With r²SCAN, we obtain for N in an interstitial position in zinc-blende gallium monoarsenide (F-43m) (charge -1) (remark: rough, as an atom is too loosely held to be harmonic) a k_stretch(N–As) for the nearest As of 17.6 eV/Å², a k_stretch(N–Ga) for the nearest Ga of 14.9 eV/Å² and a N–Ga stretching force constant for the 2nd nearest Ga atom of 13.1 eV/Å².